formula & symmetry & theory & volume at 300 K with vibrations by PBEsol [Å³ per atom] \\
\hline
Be$_{7}$Co$_{2}$Ga$_{3}$Pt$_{8}$ & Pmmm & PBEsol, at 300 K with vibrations & 11.91 \\
WMn3Al4Si4 & P4/nmm & PBEsol, at 300 K with vibrations & 12.68 \\